{"formula": "bare W(110)", "case": "reaction aniline → C6H6N* + H* (by C-H scission), 1.13 nm² cell", "xc": "r²SCAN+rVV10", "C-H distance at the transition state (a bond that the reaction breaks) [Å]": 1.66, "lower bound on the transition state's imaginary frequency [cm-1]": 1150}
{"formula": "otherwise Cl-terminated Si(001)-(2×1)", "case": "reaction CH3* + H* → CH4(g) (recombinative desorption) at the two atoms of one dimer (Si-CH3 and Ge-H), cell area 2.36 nm²", "xc": "r²SCAN+rVV10", "remark": "other bonds change too; the surface rearranged as it relaxed", "C-H distance at the transition state (a bond that the reaction forms) [Å]": 1.43, "Si-C distance at the transition state (a bond that the reaction breaks) [Å]": 2.08, "Ge-H distance at the transition state (a bond that the reaction breaks) [Å]": 2.00, "lower bound on the transition state's imaginary frequency [cm-1]": 1197}